Computed values

Lu2Mo4O15 (space group P21/c) was studied in r²SCAN, where its formation energy from the elements equals -2.6 eV/atom.

Within r²SCAN, a (101)-oriented PtZnGe surface (space group Pnma) is found to have a surface energy σ of 0.7 J m⁻².

Fe5Sn (space group P-3m1) was studied in GGA-PBEsol, where its formation energy from the elements equals 0.1 eV/atom.

Within derived from the Boltzmann equation for a metal (on r2SCAN's electron-phonon coupling, with PBEsol's spin-orbit correction), Y5TeS5 (space group C2/m) is found to have an electron–phonon resistivity ρe-ph at room temperature times mass density of 173.8 μΩ cm g/cm³.

Within r²SCAN, a (210)-oriented Mn2Ga5 surface (space group P4/mbm) is found to have a work function of 4.4 eV.

CuInSeS (space group I212121) (temperature: 300, mass of: In, mass: 27.0) was studied in Boltzmann equation in r2SCAN, with In's mass set to 27, where its relative coherence contribution to the lattice thermal conductivity at room temperature (BTE, r2SCAN, one element's mass changed) equals 2.59 %, its four-phonon contribution to the total scattering rate of heat-carrying phonons at room temperature with one element's mass modified (BTE, r2SCAN) equals 14.3 %, its mean free path Λ50 at which the normalized cumulative κ_lat reaches 0.5 (r²SCAN BTE, one element's mass modified, T = 300 K) equals 149.8 nm, its κph,a (300 K, r2SCAN BTE, modified mass for one atomic species) equals 4.36 W/m·K, its κl,b (300 K, BTE, r2SCAN, mass substitution on one element) equals 4.58 W/m·K and its phonon thermal conductivity in the c direction at room temperature from the BTE with r2SCAN force constants and one element assigned a different mass equals 4.34 W/m·K.

Within r²SCAN, Y3MnNi8 (space group R3m) is found to have a calculated band gap of 0.0 eV.

Within r²SCAN, a (001)-oriented orthorhombic antiperovskite Ca3GeO surface (space group Pnma) is found to have a surface energy σ of 0.8 J m⁻².

Within r²SCAN, the (20-23) surface of WCo3 (space group P-6m2) is found to have a surface energy σ of 2.2 J m⁻².

Within perturbation theory (r2SCAN), cinnabar-type HgSe (space group P3221) is found to have an optical dielectric constant (AMSET input) of 10.1.

Within r2SCAN0, CuMgVO4 (space group Cmcm) is found to have a formation energy from the elements of -2.3 eV/atom.

Within r2SCAN+rVV10, Ag2ZnSnS4 (space group I-42m) is found to have a formation energy from the elements of -0.5 eV/atom.